diffusion of the pair of substitutional Al and a vacancy on Ti sites along the Σ3 (111)[1-10] symmetric tilt grain boundary in rock-salt TiN was studied in RPBE (remark: not checked against measurements), where its activation energy for migration along [1-10] equals 3.55 eV, its activation energy for migration along [11-2] equals 3.55 eV, its lowest-direction migration energy relative to bulk equals 0.07 eV and its migration barrier in the easiest direction minus the bulk's, plus the segregation energy equals 0.11 eV.
Within LAK on r2SCAN geometries, a Ga atom (neighbours O at 1.81, 1.85 and 1.95 Å; H at 1.55 Å; nearest metal Ga at 2.73 Å; 1.55 Å from the defect) at an O vacancy holding one H (charge +1; as H on metal; the missing O was bonded to 3 Ga; nearest metals Ga at 1.6 Å, Ga at 2.0 Å, Ga at 3.0 Å, Ga at 3.1 Å and Zn at 3.3 Å) in non-crystalline Ga-Zn oxide of metal composition Ga:Zn = 5:1 (remark: such values missed their lab check; a learned potential made the glass; includes a lasting rearrangement of the glass) is found to have a ⁷¹Ga C_Q of 31.0 MHz and an asymmetry η_Q of the quadrupole coupling tensor of 0.82.
InSb (F-43m, cubic) (pure shear stress on the (111) plane in the [1-10] direction) was studied in RPBE (remark: not checked against measurements), where its engineering shear strain γ_m corresponding to the stress maximum equals 30 %.
Within HSE06 on r2SCAN geometries, interstitial Ag in organosilicate glass (SiCOH) with a CH3/Si ratio of 2/3 (q = -1, E_F = E_g/2 above the VBM, average of the lowest-energy sites of all cells) (remark: not checked against measurements; the glass is a bond-switching model) is found to have an insertion energy relative to an isolated Ag atom of 1.92 eV.
Within LAK on r2SCAN geometries, an H atom (neighbours Zn at 1.62 Å (which has 3 O), Zn at 1.85 Å (4 O); nearest O at 2.64 and 2.67 Å) at an O vacancy with one H 2.8 Å away (charge -1; as H on metal; the missing O was bonded to 3 Ga; the metals nearest to the vacant site are Ga at 1.5 Å, Ga at 1.6 Å, Ga at 2.5 Å, Zn at 3.3 Å and Zn at 3.7 Å) in non-crystalline Ga-Zn oxide of metal composition Ga:Zn = 1:2 (remark: such values missed their lab check, which had only other elements; a learned potential made the glass; metals trap two of the electrons, and in HSE06 such forms are almost never as stable as charge +1) is found to have a ²H C_Q of 0.049 MHz and an asymmetry η_Q of the quadrupole coupling tensor of 0.60.
the Ni impurity in a Σ7 [-111](321) symmetric tilt boundary of FCC Rh (Rh-site substitution, solute areal density 3.7 nm⁻²) was studied in LDA + Landauer transport (remark: the same calculation in r2SCAN missed its lab check on pure metals' clean boundaries; what a magnetic solute adds depends strongly on the functional; the functionals differ on the solute's moment; may not be converged; its magnetic state is unsure), where its spin-up resistance-area product equals 0.913 fΩ m² and its RA_↓ equals 0.913 fΩ m².
thermal ALD of NiAl on Al-terminated NiAl(100) from Ni(tmeda)Cl2, then Al(N(CH3)2)3, then H2 (doses: 10 Pa for 2 s then 100 Pa for 10 s then 100 Pa for 10 s, with 5 s purges, tmeda: tetramethylethylenediamine) was studied in a mean-field microkinetic model on RPBE//rev-vdW-DF2 (worse than guessing on published processes) (remark: this model missed its lab check; growth from the precursor alone may be false; the precursor already loosens a ligand as it lands; the model has no sink for the precursor's carbon, so any that stays limits growth; the precursor may be bound too weakly, as this method favours another spin; saturation is unsure, as dense layers rebuild the surface; the cycles deposit an excess of the co-reactant's metal, off the film's composition, with solid C favoured; the amount may depend on the film's assumed reach), where its net Al growth per cycle at 400 °C equals 120 atoms/nm² and its net Ni growth per cycle at 400 °C equals 28 atoms/nm².
Within DD-RSH-CAM, vanadium (V, which isn't a vacancy) on Mg's site in MgZn3Se4 (P-43m) (an ordered alloy) (remark: less sure for a partly filled d or f shell; this method missed its lab check) is found to have a (+1/0) CTL above the VBM of 1.56 eV and a (+1/0) CTL below the CBM of 1.81 eV.